Computed values

PBEsol ΔSCF on r2SCAN+rVV10 geometries predicts that a surface Zr atom (bonded to 6 O, and to O of the adsorbate; 1.8 Å below the adsorbate-free surface's top heavy atom) beside reacted H2O2 (split into HO2 (on Zr) and H (on O)) on hydroxylated m-ZrO₂(-111) at a bridging OH coverage of 4.5 nm⁻² (adsorbed at an areal density of 0.75/nm²) (remark: its lab check passed, but had no case like this; other products may be lower; less sure for a transition metal in a compound) has a core-level Zr 3d5/2 binding-energy shift (relative to the substrate's own line) of -0.01 eV.